Calculated properties

At the HSE06 level, AsPtZn [F-43m] (lattice parameters set to MgPtAs values) shows a calculated band gap of 0.00 eV.
According to Stillinger-Weber (force field), Hg3Zn4Se7 [R3] has a lowest optical-branch frequency at the BZ center (negative for an imaginary mode) of 60.72 cm^-1.